DFT results

At the DFT (r2SCAN) level, rhombohedral Sr$_{3}$Ca$_{3}$SnS$_{8}$ (#166) ([11$\bar{2}$0] axis strained uniaxially by +1.5%) shows an average transverse strain of -0.374 %.
At the DFT (r2SCAN) level, chalcopyrite MgSiP$_{2}$ ([110] axis strained uniaxially by +1%) shows an average transverse strain of -0.378 %.